Q: What does DFT (r2SCAN) give for iridium on the strontium site in cubic perovskite strontium titanium trioxide?
A: The nearest-neighbour distance d$_{NN}$ of Ir (neighbour: O), charge +1 is 1.94 Å, the distance of the Ir atom from the lattice site, charge +1 is 1.05 Å, the nearest-neighbour distance d$_{NN}$ of Ir (neighbour: O), charge -1 is 2.05 Å and the distance of the Ir atom from the lattice site, charge -1 is 1.63 Å.

Q: What does DD-RSH-CAM give for iridium on the lithium site in trigonal lithium metaniobate?
A: The nearest-neighbour distance d$_{NN}$ of Ir (neighbour: O), charge +3 is 1.95 Å, the distance of the Ir atom from the lattice site, charge +3 is 0.25 Å, the nearest-neighbour distance d$_{NN}$ of Ir (neighbour: O), charge +2 is 2.02 Å, the distance of the Ir atom from the lattice site, charge +2 is 0.29 Å, the nearest-neighbour distance d$_{NN}$ of Ir (neighbour: O), charge -2 is 1.99 Å and the distance of the Ir atom from the lattice site, charge -2 is 0.98 Å.